Cd4Mg2S3Se3 (P-3m1), I_S (next to 6 Mg), 1 in 9 by PBE -> lattice constant a 3.955 Å, lattice parameter c 19.45 Å, doped-site bond distance d_avg, averaged over the 6 nearest neighbours 3.017 Å, relative change in volume per atom 3.360 %